Calculated properties

Task: estimate the DFT (r2SCAN) result for Ti2Cu5Pd [No. 139] (remark: doubtful: the cell and its end members may not have kept one structure).
Answer: energy of mixing from TiPd3 and TiCu3 in the Pm-3m structure 11.02 meV/atom

Q: What does HSEsol give for RbCrF6 [R-3]?
A: The volume is 15.4 Å³ per atom.

Q: What does DFT (r2SCAN) give for IrSnTe [No. 14] (-4.5% biaxial strain parallel to (001))?
A: The longest distance from Te to its first shell of neighbours is 2.845 Å and the strain normal to the (001) plane is 3.132 %.

Q: What does DFT-PBEsol give for YAuSi [No. 189]?
A: The elastic constant C33 is 185.6 GPa, the elastic constant C44 is 72.80 GPa, the Poisson's ratio (Hill average) is 0.283, the longitudinal speed of sound in a polycrystal is 4.596 km/s, the transverse speed of sound in a polycrystal is 2.527 km/s and the elastic Debye temperature is 314.3 K.

Task: estimate the DFT (LDA) result for La2CuAgPt4Zn4 [P2/m] (remark: doubtful: it includes the strain energy of another functional's geometry).
Answer: energy of mixing from LaAgPt2Zn2 and LaCuPt2Zn2 in the Cccm structure 0.648 meV/atom

Q: What does DFT (r2SCAN) give for TiNbCSi [No. 25]?
A: The density is 5.362 g/cm³, the mean distance to the nearest neighbour is 2.274 Å, the lattice constant a is 3.044 Å, the lattice constant b is 5.752 Å, the lattice constant c is 6.399 Å and the mean distance from the Nb site to its first shell of neighbours is 2.241 Å.

Q: What does DFT (r2SCAN) give for LaPtP [No. 187]?
A: The energy of formation is -1.55 eV per atom.

Task: estimate the PET-MAD-S 1.6 (machine-learned potential) result for AgCuCdSnSeS3 [P1] (-3% biaxial strain in the (010) plane) (remark: without LO-TO splitting).
Answer: top optical phonon 316 cm⁻¹